crystal & space group & system & functional & result & lab value \\
\hline
K$_{2}$Zr$_{2}$W$_{13}$Bi$_{2}$ & No. 129 & - & r2SCAN+rVV10 & computed energy band gap 0.00 eV & - \\
ReSb$_{5}$O$_{12}$(SO$_{4}$)$_{4}$ & No. 146 & - & HSE & computed energy band gap 1.45 eV & - \\
HfZn & No. 63 & (130) face & GGA-PBEsol & specific surface energy 1.81 J/m^2 & - \\
Na2MgSnSi4O12 & P2/c & (11-1) surface & r²SCAN & VBM depth below vacuum 5.89 eV & - \\
FePd$_{2}$Au$_{2}$ & No. 139 & - & r²SCAN & formation energy per atom -0.13 eV atom⁻¹ & - \\
hafnium(IV) nitride & No. 63 & - & r²SCAN & computed smallest direct band-gap energy E$_{g}$,dir 0.54 eV & Hf3N4 (cubic (c-Hf3N4), I-43d): band gap = 1.8 eV \\
KIr$_{2}$PtGa$_{4}$ & No. 123 & - & r²SCAN & incompressibility 120 GPa & - \\
Rb2CoTe3O12 & P4332 & - & r2SCAN+U & formation energy per atom -1.33 eV atom⁻¹ & - \\
CaHfZr$_{2}$C$_{2}$N$_{2}$ & No. 160 & - & r²SCAN & incompressibility 202 GPa & - \\
Rb$_{4}$Dy$_{3}$BiO$_{8}$ & No. 194 & - & HSE & formation energy per atom -2.36 eV atom⁻¹ & - \\
Cu3PSe3S & Cm & - & r²SCAN & shear modulus 32 GPa; E-modulus 83 GPa & - \\
Ca9Lu2O12 & C2/m & - & HSE & computed energy band gap 5.24 eV & - \\